First-principles data

Formula, Symmetry, Functional, Remark, Result
MgPdCuGa, F-43m, HSE12s, -, elastic tensor component C44 66.33 GPa; Poisson's ratio (Hill) 0.339
LaAg2Ga2, I4/mmm, SevenNet-l3i5 (machine-learned potential), doubtful: it relaxed to a cell whose proportions differ from the given one's by over 8%, elastic tensor component C44 28.38 GPa; Poisson's ratio (Hill) 0.374; polycrystalline P-wave velocity 3.601 km/s; aggregate shear-wave velocity VS 1.613 km/s; Debye characteristic temperature from elastic data 194.4 K
Ni2AuPb, P4/mmm, SevenNet-0 (machine-learned potential), -, elastic tensor component C44 28.60 GPa; Poisson's ratio (Hill) 0.409; polycrystalline P-wave velocity 3.375 km/s; aggregate shear-wave velocity VS 1.323 km/s; Debye characteristic temperature from elastic data 177.5 K
Ti2N2O, I4/mmm, SevenNet-l3i5 (machine-learned potential), -, elastic tensor component C44 22.14 GPa; Poisson's ratio (Hill) 0.420; polycrystalline P-wave velocity 8.265 km/s; aggregate shear-wave velocity VS 3.064 km/s; Debye characteristic temperature from elastic data 425.8 K
SrYAl4, I-4m2, SevenNet-0 (machine-learned potential), -, elastic tensor component C44 21.54 GPa; Poisson's ratio (Hill) 0.345; polycrystalline P-wave velocity 4.823 km/s; aggregate shear-wave velocity VS 2.349 km/s; Debye characteristic temperature from elastic data 269.6 K
NbPtCu2, P4/mmm, SevenNet-l3i5 (machine-learned potential), doubtful: it relaxed to a cell whose proportions differ from the given one's by over 8%, elastic tensor component C44 40.85 GPa; Poisson's ratio (Hill) 0.386; polycrystalline P-wave velocity 4.021 km/s; aggregate shear-wave velocity VS 1.736 km/s; Debye characteristic temperature from elastic data 238.6 K
SrScSb, I4/mmm, MACE-MPA-0 (machine-learned potential), -, elastic tensor component C44 23.76 GPa; Poisson's ratio (Hill) 0.258; polycrystalline P-wave velocity 4.019 km/s; aggregate shear-wave velocity VS 2.295 km/s; Debye characteristic temperature from elastic data 243.8 K
Sr2RhAg, P4/mmm, PET-OMAD-S (machine-learned potential), -, elastic tensor component C44 24.75 GPa; Poisson's ratio (Hill) 0.302; polycrystalline P-wave velocity 3.294 km/s; aggregate shear-wave velocity VS 1.755 km/s; Debye characteristic temperature from elastic data 199.6 K
HfRu2Cd, P4/mmm, PET-OMat-S (machine-learned potential), -, elastic tensor component C44 100.9 GPa; Poisson's ratio (Hill) 0.307; polycrystalline P-wave velocity 4.758 km/s; aggregate shear-wave velocity VS 2.512 km/s; Debye characteristic temperature from elastic data 327.4 K
ordered MgSe0.75Te0.25, R3m, PET-OMat-S (machine-learned potential), -, elastic tensor component C44 12.06 GPa; Poisson's ratio (Hill) 0.341; polycrystalline P-wave velocity 4.241 km/s; aggregate shear-wave velocity VS 2.082 km/s; Debye characteristic temperature from elastic data 227.3 K
Au2NiSn, P4/mmm, MACE-MPA-0 (machine-learned potential), -, elastic tensor component C44 12.70 GPa; Poisson's ratio (Hill) 0.432; polycrystalline P-wave velocity 3.118 km/s; aggregate shear-wave velocity VS 1.077 km/s; Debye characteristic temperature from elastic data 140.8 K
MgMo2Si2, P4/mbm, PET-OMat-S (machine-learned potential), -, elastic tensor component C44 106.4 GPa; Poisson's ratio (Hill) 0.255; polycrystalline P-wave velocity 7.020 km/s; aggregate shear-wave velocity VS 4.026 km/s; Debye characteristic temperature from elastic data 542.3 K
IrRhIn2, P4/mmm, SevenNet-0 (machine-learned potential), -, elastic tensor component C44 54.48 GPa; Poisson's ratio (Hill) 0.405; polycrystalline P-wave velocity 4.102 km/s; aggregate shear-wave velocity VS 1.638 km/s; Debye characteristic temperature from elastic data 214.2 K
SrCa2AgN, P4/mmm, PET-OMAD-S (machine-learned potential), -, elastic tensor component C44 21.93 GPa; Poisson's ratio (Hill) 0.255; polycrystalline P-wave velocity 4.522 km/s; aggregate shear-wave velocity VS 2.594 km/s; Debye characteristic temperature from elastic data 297.0 K
Li5Zn4, P-3m1, MACE-MPA-0 (machine-learned potential), -, elastic tensor component C44 21.25 GPa; Poisson's ratio (Hill) 0.233; polycrystalline P-wave velocity 4.364 km/s; aggregate shear-wave velocity VS 2.574 km/s; Debye characteristic temperature from elastic data 344.5 K
TiAuZn, P4mm, PET-OMat-S (machine-learned potential), -, elastic tensor component C44 69.65 GPa; Poisson's ratio (Hill) 0.335; polycrystalline P-wave velocity 3.992 km/s; aggregate shear-wave velocity VS 1.990 km/s; Debye characteristic temperature from elastic data 262.0 K
Hf3ZnAl3Si2, P-62m, PET-OMat-S (machine-learned potential), -, elastic tensor component C44 71.64 GPa; Poisson's ratio (Hill) 0.303; polycrystalline P-wave velocity 4.983 km/s; aggregate shear-wave velocity VS 2.650 km/s; Debye characteristic temperature from elastic data 344.8 K
FePt4, I4/m, EAM (force field), -, elastic tensor component C44 98.99 GPa; Poisson's ratio (Hill) 0.379; polycrystalline P-wave velocity 4.404 km/s; aggregate shear-wave velocity VS 1.944 km/s; Debye characteristic temperature from elastic data 270.4 K
ordered Hg0.25Mg0.75S, P-4m2, PET-OMAD-S (machine-learned potential), -, elastic tensor component C44 25.00 GPa; Poisson's ratio (Hill) 0.366; polycrystalline P-wave velocity 4.678 km/s; aggregate shear-wave velocity VS 2.152 km/s; Debye characteristic temperature from elastic data 253.2 K
ordered Ta0.5Nb0.5Mo3, P4/mmm, PET-OMat-S (machine-learned potential), -, elastic tensor component C44 78.05 GPa; Poisson's ratio (Hill) 0.322; polycrystalline P-wave velocity 5.763 km/s; aggregate shear-wave velocity VS 2.955 km/s; Debye characteristic temperature from elastic data 388.5 K
LaPdSb, F-43m, LDA, -, elastic tensor component C44 30.91 GPa; Poisson's ratio (Hill) 0.322; polycrystalline P-wave velocity 4.227 km/s; aggregate shear-wave velocity VS 2.167 km/s; Debye characteristic temperature from elastic data 247.2 K
Na2CaPbCl6, R3, PET-OMat-S (machine-learned potential), -, elastic tensor component C44 11.40 GPa; Poisson's ratio (Hill) 0.324; polycrystalline P-wave velocity 3.469 km/s; aggregate shear-wave velocity VS 1.770 km/s; Debye characteristic temperature from elastic data 193.3 K
CaSiTeO6, P-6c2, MACE-MPA-0 (machine-learned potential), -, elastic tensor component C44 27.14 GPa; Poisson's ratio (Hill) 0.304; polycrystalline P-wave velocity 6.513 km/s; aggregate shear-wave velocity VS 3.458 km/s; Debye characteristic temperature from elastic data 496.6 K
NbTiMo4, P3m1, PET-MAD-S 1.6 (machine-learned potential), -, elastic tensor component C44 73.22 GPa; Poisson's ratio (Hill) 0.319; polycrystalline P-wave velocity 5.291 km/s; aggregate shear-wave velocity VS 2.730 km/s; Debye characteristic temperature from elastic data 360.4 K
Sr2ScTaO6, P4/mmm, MACE-MPA-0 (machine-learned potential), -, elastic tensor component C44 86.05 GPa; Poisson's ratio (Hill) 0.240; polycrystalline P-wave velocity 6.764 km/s; aggregate shear-wave velocity VS 3.958 km/s; Debye characteristic temperature from elastic data 546.7 K
YLaIrZn, F-43m, PBEsol, -, elastic tensor component C44 25.71 GPa; intraband plasma frequency ωp (isotropic average) 4.668 eV; direction-averaged ρλ 13.34 10⁻¹⁶ Ω m²; Poisson's ratio (Hill) 0.365; polycrystalline P-wave velocity 3.732 km/s; aggregate shear-wave velocity VS 1.722 km/s
MgZn2O3, P3m1, PET-OMAD-S (machine-learned potential), -, elastic tensor component C44 35.06 GPa; Poisson's ratio (Hill) 0.359; polycrystalline P-wave velocity 6.312 km/s; aggregate shear-wave velocity VS 2.957 km/s; Debye characteristic temperature from elastic data 434.8 K
InGa3Sb2As2, P3m1, PET-OMat-S (machine-learned potential), -, elastic tensor component C44 24.01 GPa; Poisson's ratio (Hill) 0.254; calculated Vickers hardness (empirical relation) 4.243 GPa; polycrystalline P-wave velocity 4.031 km/s; aggregate shear-wave velocity VS 2.315 km/s; Debye characteristic temperature from elastic data 250.9 K
HP3-silicon disulfide, -, r²SCAN, -, elastic tensor component C44 36.88 GPa; Poisson's ratio (Hill) 0.207; polycrystalline P-wave velocity 5.114 km/s; aggregate shear-wave velocity VS 3.109 km/s; Debye characteristic temperature from elastic data 363.4 K
LaNiPtGa, R3m, SevenNet-0 (machine-learned potential), -, elastic tensor component C44 21.01 GPa; Poisson's ratio (Hill) 0.378; polycrystalline P-wave velocity 3.744 km/s; aggregate shear-wave velocity VS 1.658 km/s; Debye characteristic temperature from elastic data 205.1 K
LiAgGa2S4, I-42m, vdW-DF2, -, elastic tensor component C44 23.33 GPa; largest normal-mode wavenumber at the simulation cell's Brillouin-zone center 361.7 1/cm; Poisson's ratio (Hill) 0.307; polycrystalline P-wave velocity 4.598 km/s; aggregate shear-wave velocity VS 2.428 km/s; Debye characteristic temperature from elastic data 286.1 K
CaRuCoAs2, I-4m2, MACE-MPA-0 (machine-learned potential), doubtful: it relaxed to a cell whose proportions differ from the given one's by over 8%, elastic tensor component C44 16.65 GPa; Poisson's ratio (Hill) 0.307; polycrystalline P-wave velocity 3.987 km/s; aggregate shear-wave velocity VS 2.102 km/s; Debye characteristic temperature from elastic data 268.6 K